Crystal & System & Theory & Remark & Thermodynamic threshold (T = 0 K) [eV] \\
\hline
gas-phase ion-pair formation e⁻ + Ga(allyl)Me2 → GaMe2⁺ + allyl⁻ + e⁻ & - & r2SCAN-D4//ωB97X-D3(BJ) & not checked against measurements & 7.97 \\
the gas-phase ion-pair formation e⁻ + AlMe2(SiCl3) → AlMe(SiCl3)⁺ + CH3⁻ + e⁻ & - & ωB97M-V//ωB97X-D3(BJ) & not checked against measurements & 10.04 \\
the gas-phase ion-pair formation e⁻ + HfEtCl3 → HfEtCl2⁺ (rearranged) + Cl⁻ + e⁻ & - & ωB97M-V//ωB97X-D3(BJ) & not checked against measurements & 8.57 \\
ionizing collision of an electron with a free ClF$_{4}$ molecule producing ClF$_{3}$ + F⁺ + 2e & - & PBE0-D3(BJ)//ωB97X-D3(BJ) & not checked against measurements & 18.17 \\
gas-phase dissociative electron attachment e⁻ + ZnCl(dmae) → ZnCl⁻ + dmae & dmae: 2-dimethylaminoethoxo & PBE0-D3(BJ)//ωB97X-D3(BJ) & not checked against measurements & 1.91 \\
the gas-phase ion-pair formation e⁻ + SnCl4(PH3) → SnCl4⁻ + PH3⁺ + e⁻ & - & r2SCAN-D4//ωB97X-D3(BJ) & not checked against measurements & 7.22 \\
FeH⁺ + CO + 2e⁻ channel in electron ionization of gas-phase FeH(CO) & - & r2SCAN-D4//ωB97X-D3(BJ) & not checked against measurements & 9.65 \\
gas-phase dissociative electron attachment e⁻ + ZrCpF3 → ZrF3 + Cp⁻ & - & ωB97M-V//ωB97X-D3(BJ) & not checked against measurements & 2.41 \\
ionizing collision of an electron with a free MoO$_{2}$FCl molecule producing MoO$_{2}$Cl + F⁺ + 2e & - & PBE0-D3(BJ)//ωB97X-D3(BJ) & not checked against measurements & 22.90 \\
polar dissociation of an isolated SiH(SiH$_{3}$)$_{2}$ molecule to SiH$_{3}$SiH⁻ and SiH$_{3}$⁺ by electron impact & - & PBE0-D3(BJ)//ωB97X-D3(BJ) & not checked against measurements & 9.20 \\
ion-pair production in the gas phase (e + Zn(O$_{2}$CH)$_{2}$ → Zn(O$_{2}$CH)⁺ + O$_{2}$CH⁻ + e) & - & CCSD(T)//ωB97X-D3(BJ) & not checked against measurements & 9.46 \\
gas-phase dissociative electron attachment e⁻ + AlMe(O2CH) → AlMe + O2CH⁻ & - & ωB97M-V//ωB97X-D3(BJ) & not checked against measurements & 0.59 \\